DFT results

According to DFT (PBEsol), PbSn₂S₂Se (Cmc2₁, orthorhombic) has a formation energy per atom of -0.5 eV atom⁻¹.